[r²SCAN+rVV10] bare TiN(100), reaction Ru(EtCp)(dmpd) → Ru(EtCp)* + dmpd* (Ru(EtCp)(dmpd) = (2,4-dimethylpentadienyl)(ethylcyclopentadienyl)ruthenium) at a full inhibitor layer of pyridine (bound by pyridine → C5H4N* + ½ H2; 4.5 per nm²), less one molecule per cell,, 1.78 nm² cell (remark: not checked against measurements; a structure isn't fully relaxed; from a constrained structure, not a true saddle; its electronic state is in doubt): ETS − EIS, with the adsorbed state as initial state (IS) = 7.22 eV